Simulation summary

Crystal & Symmetry & Case & Method & Remark & Result \\
\hline
In-Ga-Zn oxide (amorphous, 4:2:3 metal atomic ratio) & - & O atom (bonded to 1 In, 2 Ga and 1 Zn; 2.89 Å from the defect) at an O vacancy (charge +2; the missing O was bonded to 2 In, 1 Ga and 1 Zn; nearest metals Ga at 2.1 Å, In at 2.4 Å, In at 2.5 Å, Zn at 2.7 Å and In at 3.0 Å) & r2SCAN & not checked against measurements; a learned potential made the glass; without the cell's charged background, about 0.2 eV higher per unit of positive charge; with the core hole its sign may differ & initial-state O 1s binding-energy shift (relative to its element's mean in the defect-free film) 0.52 eV; initial-state O 1s binding-energy shift (relative to the same atom without the defect) 0.37 eV \\
gaseous FeOBr & - & name: bromooxoiron & ωB97M-V without VV10//ωB97X-D3(BJ) & - & dipole moment 0.58 D \\
hexagonal BN & - & Ru at the B position & HSE06 & a charge may not be stable & lowest stable charge -3 e \\
H-covered Ge(111) & - & reaction Si2H6(g) + H* → SiH3* + SiH4(g) (exchange with a surface group; the molecule's Si atom gives one of its own H atoms to the leaving group, and takes the surface's) at a surface Ge atom, 1.25 nm² cell & HSE06-D3(BJ)//r2SCAN+rVV10 & not checked against measurements; a higher saddle may lie on the way & activation barrier (from the adsorbed state) 1.69 eV; transition-state energy (relative to the separated reactants) 1.35 eV; reverse barrier (from the adsorbed products) 2.11 eV; overall barrier (largest rise from any state to a later one, desorption included) 1.69 eV \\
amorphous InGaZnO4 (cooled at 270 K/ps) & - & O atom (bonded to 1 In, 1 Ga and 2 Zn; 3.61 Å from the defect) at an O vacancy holding one H (charge -1; as H on metal; the missing O was bonded to 1 In, 1 Ga and 2 Zn; nearest metals Ga at 1.9 Å, Zn at 2.4 Å, Zn at 2.5 Å, In at 2.9 Å and Ga at 3.4 Å) & r2SCAN & such values missed their lab check; a learned potential made the glass; it may ionize in a larger cell; metals trap two of the electrons, and in HSE06 such forms are almost never as stable as charge +1 & quadrupole coupling C_Q of ¹⁷O -1.70 MHz; field-gradient asymmetry η 0.48 \\
alpha-quartz SiO2 & P3221 & S on O's site next to a vacancy of Si, charge 0, atom: O with 1 S at 1.62 Å and 1 Si at 1.69 Å, 1.5 Å from the defect & r2SCAN & - & Bader charge of O (ground state) -1.37 e; change in the Bader charge of O (from the perfect crystal) 0.25 e \\
HF2⁻-induced cleavage in water of the Ge–Si bond in a Ge(OSiH3)3-SiH3 cluster representing SiGe below its native oxide layer & - & 3 further explicit waters, etchant at 1 mol/L, associative path & PBE0-D3(BJ)/SMD//B3LYP-D4 & this method missed its lab check & Gibbs energy of the reactant complex relative to the separated reactants (25 °C) 27.9 kJ/mol; Gibbs energy of the first transition state relative to the separated reactants (Ge-F forms and 2 H transfers, 25 °C) 42.2 kJ/mol; Gibbs energy of the first intermediate relative to the separated reactants (adduct, 25 °C) 27.6 kJ/mol; Gibbs energy of the second transition state relative to the separated reactants (Ge-F forms and H transfer, 25 °C) 78.9 kJ/mol; Gibbs energy of the second intermediate relative to the separated reactants (adduct, 25 °C) 72.2 kJ/mol; Gibbs energy of the third transition state relative to the separated reactants (Ge-Si breaks and H transfer, 25 °C) 171.2 kJ/mol \\
gas-phase ion-pair formation e⁻ + Ga(Me-amd) → Ga⁺ + Me-amd⁻ + e⁻ & - & Me-amd: N,N'-dimethylacetamidinato & PBE0-D3(BJ)//ωB97X-D3(BJ) & not checked against measurements & thermochemical threshold energy at 0 K 8.03 eV \\
Ru & P63/mmc & brittle cleavage along a (0001) sheet of Li solutes occupying Ru lattice sites, 3.95 Li per nm² or 1 per 4 primitive cells of the plane, neutral cell, cut between atomic planes 2.13 Å apart & PBEsol on rescaled r2SCAN geometries & not checked against measurements & relaxed work of separation (both faces together) 5.25 J/m² \\
Ti at the Σ5 (310)[001] symmetric tilt grain boundary in fcc Al & - & one solute atom per 1.01 nm² & r2SCAN & not checked against measurements; may depend on the cell's size & free-surface segregation energy from a substitutional site in bulk Al (negative if bound) (solute at its most stable site on either fracture surface) -0.06 eV \\
Ti in place of one Sc atom 0.2 Å below the Al/Sc-terminated Al3Sc(111) surface & - & - & BEEF-vdW on rescaled rev-vdW-DF2 geometries & the same calculation in rev-vdW-DF2 missed its lab check on pure metals & substitution energy (Ti taken from solid Ti, Sc returned to solid Sc) 0.12 eV; segregation energy (from the like site 4.9 Å deep, negative if this site is favored) -0.14 eV \\
Si(111) with every top Si atom bearing a single H & - & etch step (*Si)SiCl3 + HF(g) → *SiH + SiCl3F(g) (HF breaking the last Si-Si back bond), 1.15 nm² cell & ωB97M-V//r2SCAN+rVV10 & not checked against measurements & adsorption energy before reaction (negative if bound) -0.19 eV; reaction energy (from the separated reactants to the separated products) -0.96 eV; reaction energy (from the separated reactants to the adsorbed products, before desorption) -1.14 eV; desorption energy of the gaseous product 0.18 eV \\
gaseous La(OMe)2⁻ & - & singlet, anion of: dimethoxolanthanum & PBE0-D3(BJ)//ωB97X-D3(BJ) & - & electronic energy of the triplet relative to the singlet 0.35 eV \\
SiH3CH3 adsorbed on Si-terminated NiSi2(111) & - & - & rev-vdW-DF2 & - & zero-point energy change on adsorption 0.02 eV; net Bader charge on the adsorbate -0.03 e; work function change on adsorption (one adsorbate per 1.15 nm²) -0.05 eV; highest harmonic wavenumber of the adsorbate 3023 cm-1 \\
Mo (110), bare & - & reaction Mo(CO)6 → Mo(CO)5* + CO* at a full inhibitor layer of pivalic acid (bound by tBuCOOH → C5H9O* + O* + ½ H2; 2.6 per nm²), less one molecule per cell,, 1.54 nm² cell, gas at 10 Pa & transition-state theory on optB88-vdW//r2SCAN+rVV10 & not checked against measurements; with estimated vibrations & log10 of the reverse rate constant in s⁻¹ (250 °C) 3.6; log10 of the reaction probability per collision (250 °C) 0.0 \\
bare NiAl(110) surface & - & C atom (bonded to O and Ni; one of 2 alike) of intact adsorbed Ni(CO)4, coverage 1.08 per nm² & RPBE ΔSCF on r2SCAN+rVV10 geometries & its lab check passed, but had no case like this; partly dissociated, with a bond stretched by over 18%; at best metastable, as a reacted form is lower & core-level C 1s binding energy (from the Fermi level, calibrated to one measured line) 286.27 eV \\
Si–C bond cleavage in the SiC or SiCO cluster model Si(CH2SiH3)2F-CH2SiH3 by HF2⁻ in aqueous solution & - & 3 further explicit waters, etchant at 1 mol/L, direct path with no adduct & ωB97M-V/C-PCM//B3LYP-D4 & this method missed its lab check; B3LYP-D4 and ωB97M-V disagree, so the saddle may be misplaced & Gibbs energy barrier at 25 °C (largest rise from the reactants or any minimum reached first) 166.0 kJ/mol; log10 of the Eyring rate per bond in s⁻¹ (25 °C, 1 mol/L of etchant) -16.3 \\
adsorbed RhH(CO) on Rh(111) & - & - & rev-vdW-DF2 & this method missed its lab check & formation energy (against Rh(s), CH4(g), H2O(g) and H2(g)) 1.51 eV \\
α-Al2O3(0001), hydroxylated, 15.3 bridging OH groups/nm² & - & reaction O-H* + Mo(NtBu)2(NMe2)2 → O-Mo(NtBu)2(NMe2)* + HNMe2 (first ligand exchange), 1.37 nm² cell & r2SCAN+rVV10 & this method missed its lab check on barriers; other bonds change too & reverse barrier (from the adsorbed products) 0.41 eV \\
the aqueous cleavage of the Ti-N bond of TiF3-NH2 (a cluster model of the oxidised surface of a nitride of Ti) by F⁻ & - & 3 further explicit waters, etchant at 1 mol/L, a path on which the metal first binds the new group & r2SCAN-D4/SMD//B3LYP-D4 & this method missed its lab check; includes the metal's uptake of water; the metal may hold too few waters & Gibbs energy of the reactant complex relative to the separated reactants (25 °C) -90.6 kJ/mol; Gibbs energy of the first transition state relative to the separated reactants (Ti-F forms, 25 °C) -69.0 kJ/mol; Gibbs energy of the intermediate relative to the separated reactants (with the bond whole and a new group other than water on the metal, 25 °C) -133.1 kJ/mol; Gibbs energy of the second transition state relative to the separated reactants (Ti-N breaks, 25 °C) -94.4 kJ/mol; Gibbs energy of the product complex relative to the separated reactants (25 °C) -129.6 kJ/mol \\
amorphous Ta2O5 with 4.7 OH per nm² & - & reaction O-H* + hexyne → O-(hexyne·H)* (hexyne = 3-hexyne), 1.27 nm² cell & r2SCAN+rVV10 & one patch of a glass that a learned potential made; the saddle may be that of another motion; the slab has a lower form & Bader charge of the reacting O atom at the transition state -1.07 e; Bader charge of the reacting H atom at the transition state 0.27 e \\
substitutional Ru on one Si site 4.4 Å below the Si-terminated (112) surface of tetragonal WSi2 & - & Ru relaxes off the site & rev-vdW-DF2 & - & height of Ru above the clean surface's top atoms -3.34 Å; displacement of Ru from the lattice site 1.06 Å; distance from Ru to the nearest Si 2.40 Å; distance from Ru to the nearest W 2.49 Å; Bader charge of Ru -0.62 e; largest displacement of a host atom 0.67 Å \\
polar orthorhombic (Pca21) Hf0.5Zr0.5O2 & - & (001) film at -2% biaxial strain, one quasi-random Hf16Zr16O64 cell, uniform polarization reversal through the tetragonal structure & LDA & the same calculation in r2SCAN+rVV10 missed its lab check; real films switch at far lower fields & intrinsic coercive field from the path's steepest slope (forward) 15.0 MV/cm; intrinsic coercive field from the path's steepest slope (backward) 15.0 MV/cm \\
reaction Ir(EtCp)(chd)* + O* → Ir(cyclo[CH2CHCHCHCHCH])(EtCp)* + OH* on Ir(211) & - & chd: 1,3-cyclohexadiene & optB88-vdW//rev-vdW-DF2 & the same calculation in rev-vdW-DF2 missed its lab check; a much lower path may exist & activation barrier from the separately adsorbed reactants 1.97 eV \\
single Ir adatom on the W(211) surface & - & - & transition-state theory on r2SCAN+rVV10 with PBEsol's prefactor & this method missed its lab check on barriers; the program warned about an electronic state; the slab's magnetism may be an artefact & rate per path of hopping in the second easiest direction (25 °C) 1.7e-14 s⁻¹; rate per path of hopping in the second easiest direction (100 °C) 2.7e-09 s⁻¹; rate per path of hopping in the second easiest direction (250 °C) 0.0021 s⁻¹; rate per path of hopping in the second easiest direction (400 °C) 4.0 s⁻¹ \\
OH-covered β-Ga2O3(010) with 5.8 terminal OH nm⁻² and 5.8 bridging OH nm⁻² & - & band of the O-H stretch of hydrogen-bonded OH bonded to two Ga (the 4th highest in wavenumber of 4 such; 2 modes per cell), 1.4 nm² cell & rev-vdW-DF2 & - & mean length of the stretching bonds 1.027 Å \\
bare MgO(100) surface & - & reaction MgCl2(NH3)* + 2 H* (on O) → Mg vacancy holding 2 H + MgCl2(NH3)(g) at a top Mg atom (originally bonded to 5 O), 1.41 nm² cell & RPBE//r2SCAN+rVV10 & not checked against measurements; a state may be metastable & desorption energy of the etch product 1.43 eV \\
gas-phase ion-pair formation e⁻ + Zn(nPr) → Zn⁺ + nPr⁻ + e⁻ & - & - & r2SCAN-D4//ωB97X-D3(BJ) & not checked against measurements & thermochemical threshold energy at 0 K 10.16 eV \\
NaAlSi & P4/nmm & r2SCAN structure & r2SCAN + Boltzmann transport with a constant mean free path & this method missed its lab check; so anisotropic that a polycrystal's value can lie far from the mean & apparent carrier density from the size of the mean Hall coefficient at 295 K 0.0411 ×10²² cm⁻³; Hall mobility at 295 K per nm of mean free path 18.4 cm²/(V s) \\
reactant-side complex (gas-phase silylation, CuCl + SiHCl3 → Cu(SiCl3) + HCl) & - & singlet & ωB97X-D3(BJ) & - & entropy at 298 K and 1 bar relative to the separated reactants -129.0 J/(mol K); Cu-Cl distance (additional bond between the two reactants) 2.22 Å; Cu-Cl Mayer bond order (additional bond between the two reactants) 0.48; total Hirshfeld charge on the first reactant's atoms -0.18 e \\
aqueous Ge-Si scission with HF2⁻ as the etching species (GeH(GeH3)2-SiH3 cluster for SiGe) & - & 3 further explicit waters, etchant at 1 mol/L, an alternative to the lowest path found, direct path with no adduct & PBE0-D3(BJ)/SMD//B3LYP-D4 & this method missed its lab check; ωB97M-V's barriers for Ge and SiGe are far above those from measured etch rates & Gibbs energy barrier at 25 °C (largest rise from the reactants or any minimum reached first) 188.2 kJ/mol \\
hydroxylated monoclinic HfO2 (001) slab, 7.6 bridging OH per nm², 7.6 OH per nm² replaced by Cl & - & 1.05 nm² cell & r2SCAN+rVV10 & - & mean Bader charge (added Cl bonded to 2 Hf) -0.68 e; mean Cl-Hf bond length (added Cl bonded to 2 Hf) 2.618 Å \\